Simulation summary

Q: What does r2SCAN give for ScGa3O6 (scandium gallium oxide) (Cm, monoclinic)?
A: The volume per atom is 11.1 A^3/atom.

Q: What does r2SCAN+U give for Cu2Co3O5 (P3m1)?
A: The volume per atom is 10.2 A^3/atom.

Task: estimate the r2SCAN result for F10HN3O16P2Zr4 (P1, triclinic).
Answer: volume per atom 17.3 A^3/atom

Task: estimate the r2SCAN+U result for Ni2ScNbO6 (nickel scandium niobium oxide) (P2_1, monoclinic).
Answer: volume per atom 10.9 A^3/atom

Task: estimate the r2SCAN result for Co3Rh5 (P-4m2).
Answer: volume per atom 13.4 A^3/atom

Task: estimate the r2SCAN+rVV10 result for MgCoSb2 (magnesium cobalt antimonide) (R-3m, rhombohedral).
Answer: volume per atom 20.9 A^3/atom

Task: estimate the r2SCAN result for TiIn2C (titanium indium carbide) (I4/mmm, tetragonal).
Answer: volume per atom 18.7 A^3/atom

Task: estimate the r2SCAN result for MnFe2Ir (Amm2).
Answer: volume per atom 13.3 A^3/atom

Q: What does r2SCAN+U give for FeMnO5P (P4_122, tetragonal)?
A: The volume per atom is 11.5 A^3/atom.

Task: estimate the r2SCAN+rVV10 result for ZnAuF3 (Pca21).
Answer: volume per atom 13.0 A^3/atom

Q: What does r2SCAN+U give for Ru2VO4F2 (Pmn21)?
A: The volume per atom is 10.9 A^3/atom.

Task: estimate the r2SCAN result for TcRu3 (P-6m2).
Answer: volume per atom 13.7 A^3/atom

Q: What does r2SCAN give for CaAg2WS4 (calcium silver tungsten sulfide) (P-1, triclinic)?
A: The volume per atom is 20.9 A^3/atom.

Task: estimate the r2SCAN+U result for Ni2ZrO4 (nickel zirconium oxide) (P4/mmm, tetragonal).
Answer: volume per atom 10.7 A^3/atom

Q: What does r2SCAN give for As2CoGa3GeNi5 (Pmn2_1, orthorhombic)?
A: The volume per atom is 13.2 A^3/atom.

Q: What does r2SCAN+U+rVV10 give for NiO6SbSc2 (I2_12_12_1, orthorhombic)?
A: The volume per atom is 12.0 A^3/atom.